Computed values

Calculations on the reaction NH3(g) → NH2* + H* (dissociative adsorption) at neighbouring atoms of two dimers in one row (bare Si and bare Si) on H/Si(001)-(2×1), H-covered everywhere but the reaction site (2.36 nm² cell) with transition-state theory on r²SCAN+rVV10 (remark: this method missed its lab check on barriers) yield a log10 k_ads→TS (k in s⁻¹) at 400 °C of 10.8, a log10 k_ads→TS (k in s⁻¹) at 600 °C of 11.2, a log10 k_ads→TS (k in s⁻¹) at 800 °C of 11.5 and a log10 k_ads→TS (k in s⁻¹) at 1000 °C of 11.7.
With HSE06, we obtain for Cu at an interstitial site (Cu_i) in monoclinic HfO2 (net spin 0 μB at charge +3 and 1 μB at charge +2) an offset ΔQ of the potential energy curve minima for charge states +3 and +2 of 1.95 amu^½ Å and a largest single-atom relaxation between charge states +3 and +2 of 0.10 angstrom.
Calculations on polar orthorhombic (Pca21) HfO2 with Sc on 3.12% of the cation sites and Nb on 3.12% of the cation sites (stress-free, one quasi-random Hf30ScNbO64 cell, uniform polarization reversal through the tetragonal structure) with HSE06 on r²SCAN+rVV10 geometries yield a calculated band gap (at the transition state) of 4.92 eV.
With LAK on r²SCAN geometries, we obtain for an O atom (bonded to 1 In and 3 Zn; 2.61 Å from the defect) at an O vacancy holding two H (charge 0; as two H on metals; the missing O was bonded to 1 In, 1 Ga and 2 Zn; nearest metals Ga at 1.9 Å, Zn at 2.1 Å, Zn at 2.1 Å, In at 2.4 Å and Zn at 3.3 Å) in a-In–Ga–Zn–O with cation ratio In:Ga:Zn = 2:1:3 (remark: such values missed their lab check; a learned potential made the glass) a ¹⁷O quadrupolar coupling constant C_Q of 1.50 MHz.